{"compound": "single Rh adatom on Cl-terminated Si(111) (one Cl per surface Si atom)", "method": "HSE06//r²SCAN+rVV10", "remark": "the same calculation in r2SCAN+rVV10 missed its lab check on barriers; the adatom is metastable, as it's lower once it enters or rearranges the surface; it may sink or react before it hops; it lies within the top layers, so is no ordinary adatom; the saddle lies beneath the surface; may depend on the cell and k-mesh", "activation energy for adatom hopping along the easiest direction [eV]": 0.191}
{"compound": "a single Co adatom on two layers of pseudomorphic Mo on Ru(0001)", "method": "r²SCAN+rVV10", "remark": "not checked against measurements; functionals disagree on its spin; the added element's arrangement is assumed", "activation energy for adatom hopping along the easiest direction [eV]": 0.221, "Ea for hopping along the second-fastest diffusion direction [eV]": 0.370}
{"compound": "isolated Pt(ads) on biaxially strained Au(111) (ε = −3%, compressive)", "method": "r²SCAN+rVV10", "remark": "not checked against measurements", "activation energy for adatom hopping along the easiest direction [eV]": 0.068}
{"compound": "a single Co adatom on Al(110)", "method": "r²SCAN+rVV10", "remark": "this method missed its lab check on barriers; the adatom is metastable, as it's lower once it enters or rearranges the surface", "activation energy for adatom hopping along the easiest direction [eV]": 0.708, "Ea for hopping along the second-fastest diffusion direction [eV]": 1.735, "E_exch, barrier for swapping with a top-layer atom [eV]": 0.471}